Calculated properties

Within r2SCAN+rVV10//rev-vdW-DF2, the reaction Mo(CH2CHCH2)Cp(CO)2* → Mo(cyclo[CCHCHCHCH])(CH2CHCH2)(CO)2* + H* on Mo(321) (remark: this method puts whole depositions too far uphill) is found to have a surface reaction energy ΔE, each adsorbate in its own cell of -1.13 eV.
Within rev-vdW-DF2//r2SCAN+rVV10, the etch step *RuCl2 + *Cl → RuCl3(g) (the Ru is an adatom, and takes Cl from the terrace) on Ru(0001) with its terrace covered by 6.0 Cl per nm² (1.01 nm² surface cell) (remark: not checked against measurements; the open-shell product is less sure) is found to have a net reaction energy after product desorption of 4.43 eV and a desorption energy of the gaseous product relative to its most stable adsorbed state found of 4.64 eV.